Calculations on [Ti(C2H4NO2)(OH)3(H2O)] in water (distorted octahedral, singlet, ligand bound by 1 amine N and 1 carboxyl O; ligand, in any protonation state: glycinate) with ωB97M-V/SMD//B3LYP-D4 with no outer waters yield a Wiberg bond order from Ti to the ligand's carboxyl O of 0.48, a Wiberg bond order from Ti to the ligand's amine N of 0.34, a lowest Wiberg bond order from Ti to hydroxide of 0.93, a highest Wiberg bond order from Ti to hydroxide of 0.98 and a Wiberg bond order from Ti to water of 0.22.
With ωB97M-V/SMD//B3LYP-D4 with no outer waters, we obtain for the [TiO(C2H3O2)(OH)3(H2O)]²⁻ dianion in the aqueous phase (distorted octahedral, singlet, ligand bound by 1 carboxyl O; ligand, in any protonation state: acetate) a Wiberg bond order from Ti to the ligand's carboxyl O of 0.15, a Wiberg bond order from Ti to oxo of 1.75, a lowest Wiberg bond order from Ti to hydroxide of 0.63, a highest Wiberg bond order from Ti to hydroxide of 0.69 and a Wiberg bond order from Ti to water of 0.22.
Calculations on [TiO(C2H4O2)(H2O)4]²⁺ dissolved in water (distorted octahedral, singlet, ligand bound by 1 carboxyl O, protonated at carboxyl O; ligand, in any protonation state: acetate) with ωB97M-V/SMD//B3LYP-D4 with no outer waters yield a Wiberg bond order from Ti to the ligand's carboxyl O of 0.15, a Wiberg bond order from Ti to oxo of 2.12, a lowest Wiberg bond order from Ti to water of 0.34 and a highest Wiberg bond order from Ti to water of 0.43.